Calculated properties

Within r2SCAN+rVV10, Cu2NiGeTe4 in I-42m is found to have a density of electronic states at ε<sub>F</sub> of 0.57 per eV per atom.